Simulation summary

Within GFN1-xTB (tight binding), ZrTi3O8 in Cmmm (+4.5% shear strain between [100] and [010]) is found to have a directionally averaged hole effective mass (harmonic mean) of 0.889 mₑ, a total energy per atom referenced to zero strain of 2.487 meV per atom and a shear stress component of 1.890 GPa.